Calculated properties

With HSE06 (relaxed in HSE06), we obtain for the chlorine-on-oxygen substitutional defect in InGaZnO4 (amorphous, low density, 4.75 g/cm³) (at an O site originally bonded to Ga at 1.82 Å, In at 2.06 Å, In at 2.11 Å) (remark: a learned potential made the glass; not checked against measurements; one site in one model; a lower form of another sort isn't counted) a Fermi level, counted upwards from the conduction band minimum, at which the ion takes two electrons and parts into a neutral O vacancy and a distant ion (charge +1) of -0.44 eV. With r2SCAN on HSE06 geometries, we obtain for B on Si's site next to S on O's site in alpha-quartz SiO2 (P3221) (charge 0, spin 1/2, about C1 symmetry, nucleus: Si with 3 O at 1.61 Å and 1 S at 2.09 Å, 2.09 Å from the atom with the most spin) (remark: the isotropic part lacks core polarization) a ²⁹Si a_iso of 30.3 MHz and a ²⁹Si anisotropic hyperfine parameter b (with A∥ = a + 2b) of -0.54 MHz. With r²SCAN, we obtain for the Ca(Zr)–Ta(Zr) complex in monoclinic zirconia (charge -1) a Bader partial charge q on one oxygen atom lying 0.7 Å from the defect center of -1.21 e, a Bader partial charge q on one oxygen atom lying 2.3 Å from the defect center of -1.28 e, a Bader partial charge q on one oxygen atom lying 2.4 Å from the defect center of -1.27 e, a Bader partial charge q on one oxygen atom lying 2.6 Å from the defect center of -1.35 e, a Bader partial charge q on one zirconium atom lying 2.8 Å from the defect center of 2.65 e and a 2-atom average QTAIM charge for the lower-valued of 2 kinds of O site 3.0 Å from the defect centre of -1.34 e. Calculations on a Ga atom (bonded to 4 O and 1 H; to 4 O without the defect; 1.64 Å from the defect) at an O vacancy holding two H (charge 0; as two H on metals; the missing O was bonded to 2 Ga and 1 Zn; nearest metals Ga at 1.6 Å, Ga at 2.1 Å, Zn at 2.1 Å, Ga at 3.2 Å and In at 3.5 Å) in non-crystalline In–Ga–Zn oxide with [In]:[Ga]:[Zn] = 10:1:1 with LAK on r2SCAN geometries (remark: such values missed their lab check; a learned potential made the glass; includes a lasting rearrangement of the glass) yield a ⁷¹Ga QCC (C_Q) of -11.2 MHz. Calculations on a Zn atom (neighbours O at 1.91, 2.18, 2.34 and 2.38 Å; H at 1.72 Å; nearest metal Ga at 2.97 Å; 1.72 Å from the defect) at an O vacancy holding one H (charge -1; as H on metal; the missing O was bonded to 1 In, 1 Ga and 1 Zn; nearest metals Zn at 2.2 Å, Ga at 2.2 Å, In at 2.5 Å, Ga at 2.8 Å and Zn at 3.1 Å) in non-crystalline In–Ga–Zn oxide with [In]:[Ga]:[Zn] = 1:4:1 with r²SCAN (remark: such values missed their lab check; a learned potential made the glass; it may ionize in a larger cell; metals trap two of the electrons, and in HSE06 such forms are almost never as stable as charge +1) yield a ⁶⁷Zn quadrupolar coupling constant C_Q of -35.4 MHz and a quadrupole asymmetry parameter η of 0.85. With r²SCAN, we obtain for Mn segregated at the Σ3 (111)[1-10] symmetric tilt grain boundary in fcc Ir (one solute atom per 0.77 nm²) (remark: this method missed its lab check) an impurity segregation energy from substitutional solution in bulk iridium, energetically most favourable site (negative if bound) of -0.14 eV. With PBEsol on HSE06 geometries, we obtain for a Ge dangling bond (backed by two Si and one Ge) (charge +1; 1.8 Å into the Si0.75Ge0.25 from the interface; nearest its centre are Ge at 0.0 Å, Si at 2.3 Å and Ge at 2.4 Å) in a stack of SiO2/relaxed Si0.75Ge0.25(001) (remark: atoms' shifts narrowly missed their lab check; one small model of the interface; the alloy is an ordered stand-in) a defect-induced Ge 2p BE shift in the initial-state approximation (one atom, 0.0 Å from the defect center) of 1.29 eV, a defect-induced Si 2p BE shift in the initial-state approximation (one atom, 2.3 Å from the defect center) of 0.64 eV, a defect-induced Ge 2p BE shift in the initial-state approximation (one atom, 2.4 Å from the defect center) of 0.56 eV, a defect-induced Si 2p BE shift in the initial-state approximation (one atom, 2.4 Å from the defect center) of 0.51 eV, a defect-induced O 1s BE shift in the initial-state approximation (one atom, 3.1 Å from the defect center) of 0.51 eV and a defect-induced Si 2p BE shift in the initial-state approximation (one atom, 3.1 Å from the defect center) of 0.48 eV. Calculations on gaseous GaO2 (name: gallium dioxide) with binary-encounter-Bethe (BEB) theory on G0W0 levels//ωB97X-D3(BJ) (remark: not checked against measurements) yield a total electron-impact ionization cross section at 100 eV of 6.29 Å², a total electron-impact ionization cross section at 200 eV of 5.53 Å², a total electron-impact ionization cross section at 500 eV of 3.66 Å² and a total electron-impact ionization cross section at 1000 eV of 2.36 Å². Calculations on Hf on Al's site next to Li on Al's site in wurtzite AlN (P63mc) (charge +1, spin 1, about Cs symmetry, nucleus: Hf with 5 N at 1.99 to 2.82 Å, part of the defect, 4.43 Å from the atom with the most spin) with PBEsol on HSE06 geometries (remark: the isotropic part lacks core polarization) yield a ¹⁷⁷Hf Fermi contact hyperfine interaction of -0.60 MHz and a dipolar ¹⁷⁷Hf hyperfine coupling constant T (A∥ = a_iso + 2T) of 1.22 MHz. Calculations on O at the Σ19 (116)[1-10] symmetric tilt grain boundary in bcc W (one solute atom per 0.62 nm²) with r²SCAN (remark: only its sign was checked against measurements; the host has moments that may be an artifact) yield a solute-induced change in the work of separation per solute atom in the Rice-Wang model, lowest-energy site on either fracture surface (negative = embrittling) of -1.67 eV and a work of separation with solute minus that without, per area (solute at the most stable site of either fracture surface) of -0.43 J m-2. With rev-vdW-DF2, we obtain for a cluster of 2 rhodium atoms on hydroxylated monoclinic HfO2(-111) with 2.3 terminal OH per nm² and 2.3 bridging OH per nm² (lowest form found, unreacted with the surface) (remark: the same calculation in r2SCAN+rVV10 missed its lab check; may include a change of the surface itself; rests on an intact structure that is metastable against reacting with the surface) a cluster binding energy per atom vs. separated adatoms on the surface (positive = bound) of 0.21 eV and a detachment energy of one atom to an isolated adatom of 0.42 eV. Calculations on the third intermediate in the aqueous cleavage of the Si-N bond of Si(NH2)2(OH)-N(SiH3)2 (a cluster model of silicon nitride) by HF with H3PO4 (3 further explicit waters, etchant at 1 mol/L, its parts already together, associative path; at this point: adduct) with B3LYP-D4/C-PCM yield a Si–N distance to the leaving group of 1.815 Å, a Si-F bond length (entering group) of 1.714 Å and an angle between the newly formed bond and the leaving-group bond of 93 °. Calculations on the Hf(Al)–H(i) complex in α-alumina (charge -1, spin 1/2, about C1 symmetry, nucleus: H with 1 Al at 1.69 Å and 1 Hf at 1.76 Å, part of the defect, 1.76 Å from the atom with the most spin) with PBEsol on HSE06 geometries yield an A_iso(¹H) of -14.6 MHz, a ¹H dipolar hyperfine coupling T (A∥ = a_iso + 2T) of 5.27 MHz and a Voronoi atomic spin population ρ of 0.058 electrons. With RPBE, we obtain for Ni-for-Si substitution at the coherent TiSi2(C54)(001)/O-terminated SiO2(α-quartz)(0001) interface (one solute atom per 0.59 nm², matched at 1:1 surface cells, rotated by 0.1°, SiO2 strained by -2.9% and -3.4%, with a the shortest axis and c the longest) (remark: not checked against measurements; an idealized interface, with no sites tried inside the SiO2) a segregation energy at the most stable site, relative to a substitutional site in bulk TiSi2 (negative = favorable segregation) of -1.43 eV. Calculations on the etch step (*N)(*O)2Si(OH) + H2O(g) + H2O(g) → (*O)2Si(OH)2 + *NH + H2O(g) (H2O breaking the Si-N back bond, with a second H2O as the proton's relay) on a-Si2N2O (1.7 NH2 nm⁻², 3.4 OH nm⁻², 3.4 NH nm⁻²) (at the Si that starts bonded to O at 1.62, O at 1.63, O at 1.63 and N at 1.71 Å, whose 1.71 Å bond breaks, 1.18 nm² cell) with r2SCAN+rVV10 (remark: its edge-sharing tetrahedra may be unusually reactive; one patch of a glass that a learned potential made; one site of one small amorphous model; the surface is metastable, as it has a lower form) yield a top of the slab's occupied states relative to vacuum at the end of the step, with any evolved gas removed of -5.54 eV, an E_LUMO of the reacted slab (E_vac = 0, any gas product removed) of -1.13 eV and a shift in the out-of-plane dipole per cell relative to the pre-step surface (positive toward vacuum, after reaction and loss of any volatile product) of 0.14 e Å. With r²SCAN, we obtain for an In atom (with a share of the trapped electrons; neighbours O at 2.12, 2.15 and 2.18 Å; nearest metal Zn at 2.76 Å; 1.23 Å from the defect) at an O vacancy (charge 0; the missing O was bonded to 2 In and 1 Zn; nearest metals In at 1.2 Å, In at 2.1 Å, Zn at 2.2 Å, Zn at 3.1 Å and In at 3.4 Å) in amorphous indium zinc oxide with an atomic In:Zn ratio of 5:1 (remark: a learned potential made the glass) a number of s electrons gained within the atom's sphere on introducing the defect of 0.18.